{"formula": "(301)-oriented Ru2RhGe3 surface", "sg": "P2_12_12_1", "xc": "DFT-r2SCAN", "surface energy σ [J/m2]": 1.45}
{"formula": "(10-1)-oriented In8Ge6BPO28 surface", "sg": "Cm", "xc": "DFT-r2SCAN", "remark": "may be polar", "surface energy σ [J/m2]": 1.13}
{"formula": "(301)-oriented IrCu17P9 surface", "sg": "I-4m2", "xc": "DFT-r2SCAN", "surface energy σ [J/m2]": 0.82}
{"formula": "La2Ti3O9", "sg": "P-3c1", "case": "(10-10) surface", "xc": "DFT-r2SCAN", "surface energy σ [J/m2]": 1.07}
{"formula": "Co3Ir2Zn2Ga4", "sg": "P-3m1", "case": "(0001) surface, no spin", "xc": "DFT-PBEsol", "surface energy σ [J/m2]": 1.39}
{"formula": "(101)-oriented Cs2Ba4CuZn4Ge4Si25 surface", "sg": "I-4", "xc": "DFT-r2SCAN", "surface energy σ [J/m2]": 0.84}
{"formula": "(010)-oriented beta-Zn2V2O7 surface", "sg": "C2/m", "xc": "DFT-r2SCAN", "surface energy σ [J/m2]": 0.66}
{"formula": "(011)-oriented Sr2BiAlS5 surface", "sg": "Pnma", "xc": "r²SCAN+rVV10", "surface energy σ [J/m2]": 0.42}
{"formula": "(100)-oriented CuAu-ordered Ga0.5Al0.5As surface", "xc": "DFT-r2SCAN", "surface energy σ [J/m2]": 0.79}
{"formula": "(001)-oriented SrSc11Zr4N16 surface", "sg": "I4/mmm", "xc": "DFT-r2SCAN", "surface energy σ [J/m2]": 1.09}
{"formula": "W24N47Cl", "sg": "P1", "case": "(11-1) surface", "xc": "DFT-r2SCAN", "remark": "perhaps lowered by a distortion", "surface energy σ [J/m2]": 1.25}
{"formula": "(010)-oriented Na2ZrSnS4 surface", "sg": "P2/c", "xc": "r²SCAN+rVV10", "surface energy σ [J/m2]": 0.43}
{"formula": "(210)-oriented Sc4Nb4F27 surface", "sg": "P-1", "xc": "DFT-r2SCAN", "surface energy σ [J/m2]": 0.54}
{"formula": "(110)-oriented Y2Ni2O7 surface", "sg": "Fd-3m", "case": "ISPIN = 1", "xc": "r²SCAN+U+rVV10", "surface energy σ [J/m2]": 2.23}
{"formula": "(112)-oriented orthorhombic InVO4 surface", "xc": "DFT-r2SCAN", "surface energy σ [J/m2]": 0.81}
{"formula": "(211)-oriented ordered Hf0.5Zr0.5O2 surface", "sg": "P2_12_12_1", "xc": "DFT-r2SCAN", "surface energy σ [J/m2]": 1.33}
{"formula": "(001)-oriented Ru3GeSi2 surface", "sg": "Pmma", "xc": "DFT-r2SCAN", "surface energy σ [J/m2]": 0.91}
{"formula": "(013)-oriented orthorhombic Cr2B surface", "xc": "DFT-r2SCAN", "surface energy σ [J/m2]": 3.14}
{"formula": "(10-1)-oriented MoZn4In7Sn4Sb15Br surface", "sg": "P1", "xc": "r²SCAN+rVV10", "surface energy σ [J/m2]": 0.58}
{"formula": "(221)-oriented LiRhAl2 surface", "sg": "Cmme", "xc": "DFT-r2SCAN", "surface energy σ [J/m2]": 1.30}
{"formula": "(10-1)-oriented LiAc2AgO4 surface", "sg": "P2_1", "xc": "DFT-r2SCAN", "surface energy σ [J/m2]": 0.76}
{"formula": "(15-3)-oriented Li7Ag5Sc4Sn4O20 surface", "sg": "C2/m", "xc": "r²SCAN+rVV10", "remark": "may be polar", "surface energy σ [J/m2]": 1.30}
{"formula": "(111)-oriented Ni8Zn3Si13 surface", "sg": "F-43m", "case": "ISPIN = 1", "xc": "DFT-r2SCAN", "surface energy σ [J/m2]": 1.41}
{"formula": "Mg3SiTe", "sg": "P63mc", "case": "(10-10) surface", "xc": "r²SCAN+rVV10", "surface energy σ [J/m2]": 0.65}